Pt5Ni7 in Pmmm was studied in r²SCAN (remark: doubtful: it includes the strain energy of another functional's geometry), where its formation energy equals -0.08 eV/atom.
Pb2SiTeSe3 in P21/m was studied in PBEsol, where its volume per atom equals 27.7 Å³ per atom.
BaRh2Bi2 in I4/mmm was studied in rev-vdW-DF2 (remark: doubtful: it includes the strain energy of another functional's geometry), where its formation energy equals -0.39 eV/atom.
Within PBEsol, YScAu2Si2 in P3m1 (at 8 GPa) is found to have a density of states within about 0.2 eV of the Fermi energy of 0.324 states/eV per atom.
Within r²SCAN, VPd2Au in P4/mmm is found to have a density of states within about 0.2 eV of the Fermi energy of 0.833 states/eV per atom and a Fermi velocity averaged over the Fermi surface of 4.317 10⁵ m/s.
Within r²SCAN, Nb10Si7 in P-31m is found to have a volume per atom of 16.0 Å³ per atom.
Cd4Zn4Se7Te in P3m1 (+4.5% shear strain between [11-20] and [0001]) was studied in r²SCAN, where its calculated band gap Eg equals 0.28 eV.
Within MACE-MPA-0 (machine-learned potential), MgHg3S2Se2 in R3m is found to have a bulk elastic modulus of 44 GPa.
Ca2Zn4AlGa3 in C222 (on the lattice of Ca2Zn4AlSn3) was studied in optB86b-vdW, where its density of states within about 0.2 eV of the Fermi energy equals 0.408 states/eV per atom.
Ba4RhP in C2/m (+1.6% biaxial strain in the (001) plane) was studied in r²SCAN, where its maximum distance from P to its first-shell neighbors equals 3.166 angstrom and its strain perpendicular to the (001) plane equals -1.177 %.
Within PET-OMAD-S (machine-learned potential), Ta5In3 in Cmmm (remark: without LO-TO splitting) is found to have a top zone-centre optical mode of 192 1/cm.
Within MVS, Sr4BaO5 in I4/m (remark: doubtful) is found to have an electron effective mass m* of 0.52 mₑ.